DFT results

According to PET-MAD-S 1.6 (machine-learned potential), In3GaN4 (P-43m) has a transverse speed of sound in a polycrystal of 3.098 km/s and an elastic Debye temperature of 423.6 K. At the HSE06 hybrid DFT level, a nanosheet of MgFeClBr3 shows a largest spin moment on one atom of 3.643 μB. At the DFT (PBEsol) level, the (010) surface plane of GeSiN2O (No. 9) (5.6 Å thick film) shows an electron affinity of 4.34 eV. At the DFT (PBEsol) level, the neutral V_Se defect in NiTeSe (No. 156) (vs. pure elements, 27 atoms/cell) shows a formation energy of 1.43 eV.